Calculated properties

At the DFT (r2SCAN) level, the C(i) defect in pentamolybdenum trisilicide (I4/mcm, #140) (remark: not checked against measurements) shows a formation energy relative to that of C's most stable site (extreme Mo-rich limit, where a native defect costs no energy) of 0.85 eV, a formation energy relative to that of C's most stable site (extreme Si-rich limit, where a native defect costs no energy) of 0.01 eV and a formation energy relative to that of C's most stable site (chemical potentials midway between their two extremes) of 0.00 eV.

According to r2SCAN+rVV10//rev-vdW-DF2, Pt5P2 (C2/c, #15) (remark: not checked against measurements) has a formation energy (from solid Pt and black phosphorus) of -0.4 eV per atom.

According to ωB97X-D3(BJ), gaseous WH2F4 (name: tetrafluorodihydridotungsten) has a zero-point energy of 0.708 eV, a lowest harmonic wavenumber of 91 cm-1 and a highest harmonic wavenumber of 2183 cm-1.

According to r2SCAN+rVV10, Ruddlesden-Popper Sr3Ti2O7 with 2 Hf for Ti in 2 formula units (lowest arrangement found, stress-free, space group Cc, the ideal Ruddlesden-Popper cell's axes a ≤ b) (remark: not checked against measurements) has a lattice constant a of 3.966 Å, a lattice constant b of 3.966 Å, a lattice constant c of 20.775 Å, a volume per formula unit of 163.38 Å³, a mean bond angle at the anions that join octahedra of 166.4 degrees and a largest deviation of a cell angle from 90° of 0.1 degrees.

According to PBEsol ΔSCF on r2SCAN+rVV10 geometries, a Hf atom (in Cl2Hf; bonded to 2 Cl, and to 2 O of the surface) of the adsorbed product of the step O-H* + O-HfCl3* → (O)2HfCl2* + HCl (earlier: HfCl4 binds at O-H and loses Cl as HCl) on silicon (100) surface (2×1) whose dimers each carry one hydrogen atom and one OH group, with all the groups on the same side of the row (coverage 0.85 per nm²) (remark: its lab check passed, but had no case like this; its calibration, in a metal, may not carry over; the product may have lower forms; less sure, as electrons probably drifted into a level that the hole pulls down; less sure for a transition metal in a compound) has a core-level Hf 4f7/2 binding energy (from the vacuum level of the adsorbate-free surface, calibrated to one measured line) of 21.14 eV.

According to ωB97M-V//PBE0-D3(BJ), the gas-phase reaction Ag(hfac)(PF3) → Ag(hfac) + PF3 (hfac: hexafluoroacetylacetonato) (remark: not checked against measurements) has a bond dissociation enthalpy at 298 K of 89.6 kJ/mol, a Gibbs energy of reaction at 298 K and 1 bar of 43 kJ/mol, a Gibbs energy of reaction at 500 K and 1 bar of 9 kJ/mol and a Gibbs energy of reaction at 700 K and 1 bar of -25 kJ/mol.

According to RPBE ΔSCF on r2SCAN+rVV10 geometries, a surface Ru atom (bonded to O and 9 Ru, and to C and Ru of the adsorbate; 1.1 Å below the adsorbate-free surface's top heavy atom; one of 2 alike) beside the adsorbed product of the step Ru(dmbd)(CO)3 → Ru(dmbd)(CO)2* + CO* (dmbd = 2,3-dimethylbutadiene) on Ru(0001), with a quarter layer of O in hcp hollows (2×2) (coverage 0.99 per nm²) (remark: its lab check passed, but had no case like this; the product may have lower forms) has a core-level Ru 3d5/2 binding energy (from the Fermi level, calibrated to one measured line) of 280.09 eV and a core-level Ru 3d5/2 binding-energy shift (relative to the substrate's own line) of 0.09 eV.

According to rev-vdW-DF2, the reaction SiClI* → SiCl* + I* on Si-terminated MnP-type RhSi(011) (axes b < a < c) has a Si-I distance in the transition state (breaking bond) of 3.65 Å, a magnitude of the transition state's imaginary frequency (rigid slab) of 133 cm-1, a net Bader charge on the adsorbate in the transition state of 0.16 e and a zero-point correction to the forward barrier of -0.01 eV.

At the HSE06 on r2SCAN geometries level, an O atom (bonded to 1 In and 3 Zn; 3.91 Å from the defect) at interstitial H (charge -1; as a hydroxyl; nearest metals Zn at 2.2 Å, Zn at 2.3 Å, Ga at 2.4 Å, In at 2.7 Å and In at 3.0 Å) in amorphous-phase InGaZnO4 (remark: such values missed their lab check; a learned potential made the glass; it may ionize in a larger cell; metals trap two of the electrons, and in HSE06 such forms are almost never as stable as charge +1; includes a lasting rearrangement of the glass) shows a quadrupole coupling C_Q of ¹⁷O of -3.95 MHz.

At the PBEsol + Boltzmann transport with a constant relaxation time level, SrAs3 (C2/m) (r2SCAN structure, axes c < b < a) (remark: the same calculation in r2SCAN missed its lab check on Hall coefficients for a constant mean free path; without dispersion, so weakly bound layers or chains may lie too far apart; the mean Hall coefficient's sign depends on the scattering that is assumed; so anisotropic that a polycrystal's value can lie far from the mean) shows an ordinary weak-field Hall coefficient at 295 K (negative if electron-like) (averaged over directions) of 5.78 ×10⁻¹⁰ m³/C.

At the transition-state theory on RPBE//r2SCAN+rVV10 level, the reaction AsH3(g) → AsH2* + H* (dissociative adsorption; AsH2 goes to the Si atom and H to the P atom) at the two atoms of one dimer (bare Si and bare P) on clean Si(001) 2×1 (2.36 nm² cell) (remark: r2SCAN+rVV10 missed its lab check on barriers) shows a log10 of the rate of crossing the barrier in s⁻¹ (from the gas at 1 Torr, per free site, 400 °C) of -1.1, a log10 of the rate of crossing the barrier in s⁻¹ (from the gas at 1 Torr, per free site, 600 °C) of -0.2, a log10 of the rate of crossing the barrier in s⁻¹ (from the gas at 1 Torr, per free site, 800 °C) of 0.5 and a log10 of the rate of crossing the barrier in s⁻¹ (from the gas at 1 Torr, per free site, 1000 °C) of 1.0.

According to r2SCAN+rVV10, an AbA BaB AbA stacked MoSe2/MoSe2/WSe2 heterostructure with WSe2 on top (sites lettered from the bottom, anions in capitals, strained to a common lattice) (remark: not checked against measurements) has a lattice constant of 3.303 Å, a biaxial strain of the MoSe2 layer of 0.01 %, a biaxial strain of the WSe2 layer of -0.02 %, an interlayer binding energy (per interface) of 22.09 meV/Å², an electrostatic potential step (vacuum above minus below) of 35.2 mV and an out-of-plane 2D polarization (positive upward) of 0.312 pC/m.

According to CCSD(T)//PBE0-D3(BJ), the gas-phase reaction MoI2 → MoI + I has a bond dissociation enthalpy at 298 K of 249.8 kJ/mol.

According to optB88-vdW//rev-vdW-DF2, the elementary step SiH3SiHSiH3* + * → SiH3SiH* + SiH3* on tetragonal WSi2(112) with Si termination (remark: the same calculation in rev-vdW-DF2 missed its lab check; no saddle, as the path falls straight to the products) has an energy of the proposed path's top above the adsorbed reactant of 0.53 eV.

According to RPBE, H interstitial solute at the Sigma 3 (111) symmetric tilt grain boundary with [1-10] tilt axis in CsCl-type RuAl (one solute atom per 0.62 nm²) (remark: not checked against measurements) has a segregation energy from an interstitial site in bulk RuAl (negative if bound) (most stable site) of -0.05 eV.

According to r2SCAN+rVV10, the reaction O-H* + MoCl5 → O-MoCl4* + HCl at a full inhibitor layer of 3-hexyne (bound by hexyne + H* → C6H11*; 2.5 per nm²), less one molecule per cell, on amorphous HfO2 with 6.7 OH per nm² (1.19 nm² cell) (remark: not checked against measurements; from a constrained structure, not a true saddle; one patch of a glass that a learned potential made; the true top may be higher) has a transition-state energy (relative to the separated reactants) of -1.41 eV, an activation barrier (from the adsorbed state) of 0.36 eV and a shift of the transition-state energy by the inhibitor (inhibited less uninhibited surface, each at its best site) of 0.54 eV.

According to DFT (r2SCAN), oxygen vacancy (V_O) close to the interface between amorphous Al2O3 and amorphous In3GaZn2O8 (2.3 Å into the amorphous In3GaZn2O8 from interface 1, at a site bonded to 2 Ga + 1 Zn, Fermi level at the VBM of amorphous In3GaZn2O8, against O2 molecules) (remark: one site in one model; not converged with the cell's size; not checked against measurements) has a formation energy (charge +1) of 2.72 eV.

At the CCSD(T)//ωB97X-D3(BJ) level, gaseous SiHFBr (name: bromofluorosilyl radical) (remark: not checked against measurements) shows a vertical ionization energy of 9.04 eV, a vertical electron affinity of 1.40 eV, an adiabatic electron affinity of 2.21 eV and an anion vertical detachment energy of 2.92 eV.

According to ωB97M-V/C-PCM//B3LYP-D4 with no outer waters and a literature proton hydration energy, the aqueous half-reaction [Ru(C2H8N2)(H2O)4]³⁺ + e⁻ ⇌ [Ru(C2H8N2)(H2O)4]²⁺ (ligand, in any protonation state: ethylenediamine) (remark: the same calculation in ωB97M-V/SMD missed its lab check) has a standard reduction potential vs SHE of 1.27 V.

According to B2GP-PLYP-D3(BJ)//ωB97X-D3(BJ), the gas-phase dissociative electron attachment e⁻ + SiCl2(OSiMe3) → SiCl(OSiMe3)⁻ + Cl (remark: not checked against measurements) has a thermochemical threshold energy at 0 K of 2.29 eV.

At the r2SCAN+rVV10 level, layered hexagonal (held flat) Al0.83Sc0.17N with compensating vacancies on 2.08% of the cation sites and compensating vacancies on 2.08% of the N sites (stress-free, one quasi-random Al39Sc8N47 cell) shows an effective coordination number of Al of 4.4, a mean bond length of Al of 1.946 Å, an effective coordination number of Sc of 4.7, a mean bond length of Sc of 2.094 Å, an effective coordination number of N of 4.4 and a mean bond length of N of 1.964 Å.

According to r2SCAN-D4//rev-vdW-DF2, gaseous Mg2(dmamp)2(acac)2 in the saturated vapor over solid Mg2(dmamp)2(acac)2 (molecular crystal, space group P-1, 1 formula unit per primitive cell) (remark: the same calculation in rev-vdW-DF2 missed its lab check on differences between like compounds; melting and decomposition are ignored; this method overstates metal-organics' vapor pressures, on average over tenfold) has a mole fraction (at the temperature where the vapor pressure is 1 Torr) of 1.

At the HISS level, an interstitial O2 molecule in amorphous Ga-Zn oxide (Ga:Zn = 2:1) (at a site beside a void where it rests at charge 0 as a triplet O2 molecule, with O bonded to no metal, and O bonded to no metal) (remark: a learned potential made the glass; not checked against measurements, and a related check on crystals missed; one site in one model) shows a transition level below conduction band (0/-2) of 1.01 eV, a transition level below conduction band (0/-1) of 1.23 eV and a transition level below conduction band (-1/-2) of 0.78 eV.

According to rev-vdW-DF2, H adatom on the Rh(111) surface with an initial Cl areal density of 4.0 nm⁻² (1.01 nm² cell) has a net Bader charge on the adsorbate of -0.14 e, a work function change on adsorption of 0.01 eV and a highest harmonic wavenumber of the adsorbate of 1123 cm-1.